Computed values

## Cd₃ZnS₃HSeCl [#11], (001) surface
r²SCAN+rVV10 results
remark: about 1.1 eV more on a face of like energy
ionization energy (IE) calculated with a semilocal XC functional: 5.86 eV
electron affinity Eea calculated with a semilocal XC functional: 4.06 eV

## V₄Li₃O₁₂ [#2], (015̄) surface
r²SCAN+rVV10 results
remark: about 0.6 eV more on a face of like energy; a learned potential puts a cut that couldn't be used 0.10 J/m² lower
ionization energy (IE) calculated with a semilocal XC functional: 6.63 eV
electron affinity Eea calculated with a semilocal XC functional: 5.36 eV